{"compound": "hexagonal DyMn2Co3", "space_group": "P63mc", "method": "r²SCAN", "volume [Å^3/atom]": 14.6}
{"compound": "hexagonal La3Ru7", "space_group": "P63/mcm", "method": "r²SCAN", "net spin moment [Bohr magnetons per atom]": 0.00}
{"compound": "monoclinic HfO(NO3)2 (hafnium oxynitrate)", "space_group": "P21", "method": "r2SCAN+rVV10", "E_f [eV atom⁻¹]": -1.29}
{"compound": "orthorhombic CaYFe2Ge2Si2", "space_group": "Amm2", "method": "r²SCAN", "volume [Å^3/atom]": 17.6}
{"compound": "orthorhombic NaTlBr4", "space_group": "P212121", "method": "r2SCAN+rVV10", "shear modulus of elasticity [GPa]": 6, "Young modulus [GPa]": 17}
{"compound": "CuAu-ordered copper gallium diselenide", "system": "(001) facet", "method": "r²SCAN", "surface energy per unit area [J m⁻²]": 0.38}
{"compound": "monoclinic Mo2O5 (molybdenum pentoxide)", "space_group": "Pc", "method": "r2SCAN+U", "B0 [GPa]": 57}
{"compound": "TiP3N6", "space_group": "C2/c", "method": "r2SCAN+rVV10", "density ρ [g/cc]": 3.53, "ΔE vs. competing phases [meV/atom]": 31, "cohesive energy of the solid [eV atom⁻¹]": 5.21, "D(EF) [per eV per atom]": 0.05}
{"compound": "monoclinic Ti2AuZnSb3", "space_group": "Cm", "method": "r2SCAN+rVV10", "E_f [eV atom⁻¹]": -0.36}
{"compound": "monoclinic Fe3CrO6", "space_group": "Cm", "method": "r2SCAN+U", "largest local moment [Bohr magnetons]": 3.90, "μ_0M_s [T]": 0.21, "magnetic energy difference ΔE = E_other − EFM (lowest-energy other order) [meV per magnetic atom]": -190}
{"compound": "KClF6", "space_group": "R-3", "method": "r²SCAN", "shear modulus of elasticity [GPa]": 10, "Young modulus [GPa]": 26}
{"compound": "Ba3HfSe5", "space_group": "Pnma", "method": "r²SCAN", "calculated energy band gap [eV]": 1.96}
{"compound": "YMgCu4", "space_group": "F-43m", "system": "(210) surface", "method": "r²SCAN", "surface energy per unit area [J m⁻²]": 1.54}
{"compound": "rhombohedral Cs6Ti7Te14", "space_group": "R-3", "method": "r²SCAN", "E_f [eV atom⁻¹]": -1.01}
{"compound": "orthorhombic MnFe3In3GaO12", "space_group": "Cmcm", "method": "r2SCAN+U", "volume [Å^3/atom]": 11.4}
{"compound": "trigonal NiHf2GeTe5", "space_group": "P-3m1", "method": "r2SCAN+rVV10", "net spin moment [Bohr magnetons per atom]": 0.00}
{"compound": "LaCoSi", "space_group": "P4/nmm", "method": "r²SCAN", "B0 [GPa]": 50}
{"compound": "cubic Cu3ZrO4", "space_group": "Pm-3m", "method": "r²SCAN", "E_f [eV atom⁻¹]": -1.43}
{"compound": "orthorhombic ThVB4", "space_group": "Cmmm", "method": "r²SCAN", "largest local moment [Bohr magnetons]": 0.99, "μ_0M_s [T]": 0.00, "Fermi-level spin polarization magnitude [%]": 0.00, "magnetic energy difference ΔE = E_other − EFM (lowest-energy other order) [meV per magnetic atom]": -58}
{"compound": "monoclinic AuBO3", "space_group": "C2", "system": "non-spin-polarized", "method": "r²SCAN", "volume [Å^3/atom]": 12.7}
{"compound": "Cs4CI3", "space_group": "R-3m", "system": "(01-15) surface", "method": "r²SCAN", "surface energy per unit area [J m⁻²]": 0.14}
{"compound": "Ba2Ga4Ge13", "space_group": "Fd-3m", "system": "no spin", "method": "r²SCAN", "shear modulus of elasticity [GPa]": 47.6, "Young modulus [GPa]": 113}
{"compound": "triclinic MnGeS3", "space_group": "P-1", "method": "r2SCAN+rVV10", "calculated Eg (direct) [eV]": 0.85}
{"compound": "BaRhO3", "space_group": "Pnma", "system": "double counting: following, bands: r2scan, kelvin: 600", "method": "r2SCAN+DMFT at 600 K", "relative DMFT spectral weight of the magnetic ions at the poorer gap edge (taken as 0 for no gap or a gap set by a wide band) [%]": 0.00}